GGA-PBEsol run on K2ScBiTe4 (space group P2/m) (remark: doubtful) finished: reciprocal of the direction-averaged inverse hole effective mass = 0.439 m_e
N12 run on MgGaAlSe3Te (space group P1) (remark: doubtful) finished: reciprocal of the direction-averaged inverse hole effective mass = 1.028 m_e
SOGGA run on AgRhS2 (space group R3m) finished: atomic volume = 17.3 Å³ per atom
r²SCAN run on ordered Cs₂Se₀.₅S₂.₅ (space group Cm) finished: static dielectric constant κ = 7.3
MACE-MPA-0 (machine-learned potential) run on YLaCu (space group Cmcm) (remark: doubtful: it relaxed to a cell whose proportions differ from the given one's by over 8%) finished: atomic volume = 27.5 Å³ per atom
GFN1-xTB (tight binding) run on In₆PAs₅ (space group P3m1) finished: atomic volume = 27.8 Å³ per atom
PBE0+SOC run on Ba₂AgAuO₄ (space group C2/m), [100]–[001] shear strain: +2.25% finished: lowest q = 0 optical phonon frequency ν_opt (minus sign if imaginary) = 45.41 1/cm
HSE run on LiCdTeI (space group R3m) finished: calculated band gap Eg = 2.26 eV